Simulation summary

K2ReF6 [P-3m1] | r2SCAN | Curie Weiss temperature: -9.6 K
Mg₂Ni₈SrY [R3m] | r2SCAN | nearest neighbours (Ni–Ni): 2.42 Å | nearest neighbours (Mg–Ni): 2.85 Å | nearest neighbours (Y–Ni): 2.86 Å | nearest neighbours (Sr–Ni): 2.91 Å
Ge₂Ir₃Sr [P6/mmm] | r2SCAN | states at the Fermi level: 0.39 per eV per atom
AgZn15 [P-6m2] | r2SCAN | nearest neighbours (Zn–Zn): 2.70 Å | nearest neighbours (Ag–Zn): 2.72 Å